Calculated properties

| Formula | Space group | System | Theory | Remark | Result |
|---|---|---|---|---|---|
| MnFe4Pt3Pd4 | Pmmm | +4.5% shear strain between [100] and [010] | HSE12s | not the ground state | calculated band gap 0.0 eV |
| HfPt2Se6 | C2/m | - | LDA | doubtful: it includes the strain energy of another functional's geometry | formation energy from the elements -0.6 eV atom⁻¹ |
| Fe5Al3 | Im-3m | +2% (001) biaxial strain, out-of-plane dimension fixed | HSEsol | - | calculated band gap 0.0 eV |
| HgB2GeO6 | R-3 | - | LDA | doubtful: it includes the strain energy of another functional's geometry | formation energy from the elements -2.1 eV atom⁻¹ |